Simulation summary

Crystal  Symmetry  Method  net magnetic moment μ [Bohr magnetons per atom]
Al₁₅NbTa₂Zr₂  #123  PBEsol  0.00